Computed values

compound; case; functional; remark; result
α-cristobalite SiO2(101) with 2.4 OSiMe3 and 2.4 OH per nm²; "C atom (in a molecule with no bond to the surface; bonded to 2 O and C) of intact adsorbed EtCOOH, coverage 0.61 per nm²"; PBEsol ΔSCF on r²SCAN+rVV10 geometries; "not checked against measurements; one of several forms of this termination; at best metastable, as a reacted form is lower; less sure, as electrons probably drifted into a level that the hole pulls down"; carbon 1s core-level binding-energy shift relative to C bonded to 2 O and C in propanoic acid vapour -1.07 eV
hydroxylated monoclinic HfO2(-111), with 2.3 terminal OH and 2.3 bridging OH per nm²; "C atom (in C12H30N4W; bonded to N and 3 C; C-N 1.51 Å, C-C 1.53 to 1.54 Å) of reacted W(NtBu)2(NMe2)2 (turned into C12H31N4OW (with OH from the slab, on Hf and O)), coverage 0.57 per nm²"; HSE06 ΔSCF on r²SCAN+rVV10 geometries; "not checked against measurements; other products may be lower"; core-level C 1s binding-energy shift (relative to C bonded to N and 3 C in gaseous W(NtBu)2(NMe2)2) -0.43 eV